First-principles data

Sr3Bi2O8 in R-3m
functional: r²SCAN
lowest optical phonon at the zone centre (negative if imaginary): -122.9 cm⁻¹
mean electronic relative permittivity: 3.958
long-wavelength refractive index (mean over directions): 1.990

AlSb in P6$_{3}$/mmc, hexagonal, -1% isotropic strain within the (0001) plane
functional: MACE-MPA-0 (machine-learned potential)
lowest optical phonon at the zone centre (negative if imaginary): 94.58 cm⁻¹